hexagonal Fe$_3$GeTe$_2$ [P6$_3$/mmc], ultrathin sheet, layer count 2
functional: r2SCAN+rVV10
calculated E$_g$: 0.00 eV